Simulation summary

Formula  Space group  Theory  Lattice parameter a [Å]  c [Å]  Theoretical density [g/cm³]  ⟨d_NN⟩ [Å]  Mean Ga–neighbor distance (6 nearest neighbors) [Å]
ScGa2AlO6  R3  PBE  5.066  13.70  5.030  1.937  2.035